DFT results

According to PET-MAD-S 1.6 (machine-learned potential), NaHg2GaS4 [I-42m] (on the lattice of AgHg2GaS4) has an elastic constant C44 of 19.85 GPa and a Poisson's ratio (Hill average) of 0.407.

At the MACE-MPA-0 (machine-learned potential) level, TiCr2Ag9 [P4/mmm] shows an elastic constant C44 of 42.33 GPa, a Poisson's ratio (Hill average) of 0.363, a longitudinal speed of sound in a polycrystal of 3.748 km/s, a transverse speed of sound in a polycrystal of 1.737 km/s and an elastic Debye temperature of 222.8 K.

According to PBEsol, B2 RuTi [Pm-3m] has an elastic constant C44 of 93.45 GPa, a Poisson's ratio (Hill average) of 0.286, a longitudinal speed of sound in a polycrystal of 6.671 km/s, a transverse speed of sound in a polycrystal of 3.650 km/s and an elastic Debye temperature of 501.3 K.

According to PET-OMat-S (machine-learned potential), Ba6AlSbAs [P-6] has an elastic constant C44 of 15.22 GPa, a Poisson's ratio (Hill average) of 0.286, a longitudinal speed of sound in a polycrystal of 2.796 km/s, a transverse speed of sound in a polycrystal of 1.531 km/s and an elastic Debye temperature of 146.1 K.

At the EAM (force field) level, CoNi3Ag2 [P3m1] shows an elastic constant C44 of 36.14 GPa, a Poisson's ratio (Hill average) of 0.352, a longitudinal speed of sound in a polycrystal of 4.349 km/s, a transverse speed of sound in a polycrystal of 2.080 km/s and an elastic Debye temperature of 293.4 K.

At the MACE-MPA-0 (machine-learned potential) level, Cu10AlCo [P-62m] shows an elastic constant C44 of 40.96 GPa, a Poisson's ratio (Hill average) of 0.340, a longitudinal speed of sound in a polycrystal of 4.887 km/s, a transverse speed of sound in a polycrystal of 2.407 km/s and an elastic Debye temperature of 350.9 K.

According to PET-OMat-S (machine-learned potential), AgGdLa2 [I4/mmm] has an elastic constant C44 of 30.77 GPa, a Poisson's ratio (Hill average) of 0.249, a longitudinal speed of sound in a polycrystal of 2.892 km/s, a transverse speed of sound in a polycrystal of 1.671 km/s and an elastic Debye temperature of 175.7 K.

At the MACE-MPA-0 (machine-learned potential) level, GeMg4O5 [I4/mmm] shows an elastic constant C44 of 58.43 GPa, a Poisson's ratio (Hill average) of 0.298, a longitudinal speed of sound in a polycrystal of 7.349 km/s, a transverse speed of sound in a polycrystal of 3.944 km/s and an elastic Debye temperature of 593.9 K.